With DFT-r2SCAN, we obtain for Sn<sub>2</sub>Cu<sub>3</sub>Si<sub>3</sub>P<sub>6</sub> (I-43m, No. 217) a calculated band gap of 0.37 eV.
Calculations on In<sub>2</sub>CsSbAs (Pmmn, No. 59) with DFT-PBEsol yield a bulk modulus of 21 GPa.
With r2SCAN+rVV10, we obtain for Cu<sub>3</sub>CsSe<sub>2</sub> (C2/m, No. 12) a net magnetic moment of 0.00 μB/atom.
Calculations on Cd<sub>4</sub>BaSe<sub>2</sub>S<sub>3</sub> (P-4m2, No. 115) with r2SCAN+rVV10 yield a net magnetic moment of 0.00 μB/atom.
Calculations on the (210) facet of half-Heusler FeTiSb with DFT-r2SCAN yield a work function of 3.90 eV.
Calculations on NdAlB<sub>2</sub>O<sub>6</sub> (R-3, No. 148) with DFT-r2SCAN yield a formation energy of -3.13 eV/atom.
Calculations on the (211) facet of CsCl-type InPd with DFT-r2SCAN yield a surface energy of 0.99 J/m2.
With r2SCAN+U, we obtain for RhPt<sub>2</sub>CoO<sub>5</sub> (Imm2, No. 44) a density of 10.13 g/cm³, an energy above competing phases of 189 meV/atom and a states at Fermi level of 0.38 per eV per atom.
Calculations on the (310) facet of RuTiO<sub>4</sub> (Cmmm, No. 65) with DFT-r2SCAN yield a surface energy of 1.19 J/m2.
Calculations on In<sub>2</sub>Cu<sub>2</sub>Pd<sub>5</sub> (Cmcm, No. 63) with DFT-PBEsol yield a resistivity at 300 K of a square wire 8 nm wide of 17.3 μΩ cm.
With DFT-r2SCAN, we obtain for Pd<sub>2</sub>Ba<sub>2</sub>CsSi<sub>15</sub> (Imma, No. 74) a volume of 21.4 Å³/atom.
Calculations on Hf7Sn3O20 (P2/c) with DFT-HSE06 yield a calculated least direct gap of 5.77 eV, a density of 8.77 g/cm³ and an energy above competing phases of 25 meV/atom.